Simulation summary

| Formula | System | Method | Remark | Reaction energy relative to isolated adsorbed species, without coadsorbate interactions [eV] |
|---|---|---|---|---|
| Si$_3$H$_8$(ads) → SiH$_3$SiH$_2$SiH$_2$(ads) + H(ads) on Ni-terminated δ-Ni$_2$Si(100) (axes b < a < c), Si-precovered at 13.4 nm⁻² | simulation cell of 1.05 nm² in the surface plane | rev-vdW-DF2 | not checked against measurements; the surface itself rearranges | -1.34 |